Computed values

| compound | space group | system | method | result | experiment |
|---|---|---|---|---|---|
| Na2LiBiO4 | Fmmm | - | mBJ | E_onset (α = 10 μm⁻¹) 3.059 eV; reflectance at 589 nm 11.22 %; refractive index at a wavelength of 589 nm 2.008; optical constant k at λ = 589 nm 0.000; refractive index at a wavelength of 193 nm 1.660; optical constant k at λ = 193 nm 0.870 | - |
| cubic magnesium silicide | - | - | r2SCAN meta-GGA | E_onset (α = 10 μm⁻¹) 2.409 eV; reflectance at 589 nm 43.88 %; refractive index at a wavelength of 589 nm 4.925; optical constant k at λ = 589 nm 0.030; optical constant k at λ = 193 nm 2.194 | refractive index 4 (at 550 nm, approximate value) |
| Li4HfTi3Rh4Pb4 | P-43m | - | r2SCAN meta-GGA | E_onset (α = 10 μm⁻¹) 1.545 eV; reflectance at 589 nm 55.86 %; refractive index at a wavelength of 589 nm 5.064; optical constant k at λ = 589 nm 3.019; refractive index at a wavelength of 193 nm 1.332; optical constant k at λ = 193 nm 2.206 | - |
| Li3BiO4 | Fmmm | - | HLE16 | E_onset (α = 10 μm⁻¹) 2.237 eV; reflectance at 589 nm 18.72 %; refractive index at a wavelength of 589 nm 2.445; optical constant k at λ = 589 nm 0.404; refractive index at a wavelength of 193 nm 1.175; optical constant k at λ = 193 nm 0.899 | - |
| Ca2MoO5 | I4mm | - | rev-vdW-DF2 | E_onset (α = 10 μm⁻¹) 3.417 eV; reflectance at 589 nm 13.41 %; refractive index at a wavelength of 589 nm 2.156; optical constant k at λ = 589 nm 0.000; refractive index at a wavelength of 193 nm 2.115; optical constant k at λ = 193 nm 0.984 | - |
| wurtzite silicon carbide | - | - | mBJ | E_onset (α = 10 μm⁻¹) 5.777 eV; reflectance at 589 nm 18.65 %; refractive index at a wavelength of 589 nm 2.520; optical constant k at λ = 589 nm 0.000; refractive index at a wavelength of 193 nm 3.824; optical constant k at λ = 193 nm 0.597 | refractive index 2.6686 (2H, at 500 nm) |
| Rh4P4SeS3 | R3 | - | r2SCAN meta-GGA | E_onset (α = 10 μm⁻¹) 1.993 eV; reflectance at 589 nm 51.26 %; refractive index at a wavelength of 589 nm 5.845; optical constant k at λ = 589 nm 1.057; refractive index at a wavelength of 193 nm 1.663; optical constant k at λ = 193 nm 2.209 | - |
| Cu2HfSe2S | P2_1/m | - | B1WC | E_onset (α = 10 μm⁻¹) 2.357 eV; reflectance at 589 nm 31.56 %; refractive index at a wavelength of 589 nm 3.525; optical constant k at λ = 589 nm 0.355; refractive index at a wavelength of 193 nm 2.125; optical constant k at λ = 193 nm 1.457 | - |
| Ga2Al2BP5 | Cm | - | HSE06 hybrid DFT | E_onset (α = 10 μm⁻¹) 3.926 eV; reflectance at 589 nm 26.12 %; refractive index at a wavelength of 589 nm 3.091; optical constant k at λ = 589 nm 0.003; refractive index at a wavelength of 193 nm 2.253; optical constant k at λ = 193 nm 3.251 | - |
| cadmium pyroniobate | C2/m | - | SOGGA11-X | E_onset (α = 10 μm⁻¹) 7.133 eV; reflectance at 589 nm 8.309 %; refractive index at a wavelength of 589 nm 1.810; optical constant k at λ = 589 nm 0.000; refractive index at a wavelength of 193 nm 2.153; optical constant k at λ = 193 nm 0.000 | - |
| SnSiS2Te2 | P21 | - | r2SCAN+D3(BJ) | E_onset (α = 10 μm⁻¹) 1.992 eV; reflectance at 589 nm 28.20 %; refractive index at a wavelength of 589 nm 3.140; optical constant k at λ = 589 nm 0.594; refractive index at a wavelength of 193 nm 2.004; optical constant k at λ = 193 nm 1.929 | - |
| Sn2Ge2SeTe3 | Cm | - | HSE06 hybrid DFT | E_onset (α = 10 μm⁻¹) 0.778 eV; reflectance at 589 nm 76.45 %; refractive index at a wavelength of 589 nm 4.329; optical constant k at λ = 589 nm 6.719; refractive index at a wavelength of 193 nm 1.128; optical constant k at λ = 193 nm 2.108 | - |
| Sb4SeTe5 | P2/m | - | HLE16 | E_onset (α = 10 μm⁻¹) 1.105 eV; reflectance at 589 nm 65.92 %; refractive index at a wavelength of 589 nm 5.587; optical constant k at λ = 589 nm 4.711; refractive index at a wavelength of 193 nm 1.001; optical constant k at λ = 193 nm 0.809 | - |
| LiCu3ZrTe4 | P-43m | - | HSE06 hybrid DFT | E_onset (α = 10 μm⁻¹) 2.723 eV; reflectance at 589 nm 27.08 %; refractive index at a wavelength of 589 nm 3.170; optical constant k at λ = 589 nm 0.000; refractive index at a wavelength of 193 nm 1.800; optical constant k at λ = 193 nm 1.460 | - |
| MgAs4 | P2_1/c | - | evGW0@r2SCAN | E_onset (α = 10 μm⁻¹) 2.122 eV; reflectance at 589 nm 35.67 %; refractive index at a wavelength of 589 nm 3.909; optical constant k at λ = 589 nm 0.457; refractive index at a wavelength of 193 nm 1.643; optical constant k at λ = 193 nm 2.585 | - |
| Ca2LaRuO6 | R-3 | Fe at the Ru position (Fe_Ru), 1 in 4 | r2SCAN meta-GGA | E_onset (α = 10 μm⁻¹) 2.040 eV; reflectance at 589 nm 25.95 %; refractive index at a wavelength of 589 nm 2.948; optical constant k at λ = 589 nm 0.583; refractive index at a wavelength of 193 nm 2.116; optical constant k at λ = 193 nm 1.011 | - |